compound, symmetry, method, result, lab value
tetragonal C1 Co2 Ru1 Sc1, "P4/mmm, tetragonal", r²SCAN, volume 11.9 Å³/atom, -
BiNbO4, C2/c, r²SCAN, theoretical band gap 2.94 eV, BiNbO4 (phase not stated): band gap = 2.6 eV